ordered Cs0.5K0.5EuBi in P4mm
functional: r2SCAN+rVV10
mean Bader basin volume (Cs): 45.6 Å³
mean Bader basin volume (K): 29.1 Å³
mean Bader basin volume (Eu): 26.8 Å³
mean Bader basin volume (Bi): 70.2 Å³